{"compound": "ThIr2Si2", "space_group": "P4/nmm", "method": "DFT (r2SCAN)", "cell volume per atom [Å3/atom]": 17.3}